Q: What does MACE-MPA-0+D3(BJ) (machine-learned potential) give for BaZnOTe [P63mc]?
A: The frequency of the lowest Γ-point optical mode (negative values denote imaginary frequencies) is 43.26 cm⁻¹.

Q: What does r2SCAN meta-GGA give for Ga2NAs [P3m1] (ε_biax = +0.5% in the (11-20) plane)?
A: The unit-cell parameter a is 3.606 angstrom, the c lattice constant is 11.95 angstrom, the D_calc is 5.669 g/cc, the ⟨d_NN⟩ is 2.114 angstrom, the d_min(N–first shell) is 1.943 angstrom and the longest center-to-vertex distance in the N coordination polyhedron is 2.154 angstrom.

Q: What does DFT (PBEsol) give for Ca6SeS5 [P-62m]?
A: The directional harmonic mean hole mass ⟨1/m_h*⟩⁻¹ is 0.460 mₑ, the VRH shear modulus G is 37.51 GPa, the VRH Young's modulus is 92.78 GPa, the single-crystal elastic constant C11 is 103.5 GPa and the single-crystal elastic constant C12 is 39.69 GPa.

Q: What does r2SCAN meta-GGA give for Ba2LaAuO6 [Fm-3m] (remark: doubtful)?
A: The directional harmonic mean hole mass ⟨1/m_h*⟩⁻¹ is 2.453 mₑ.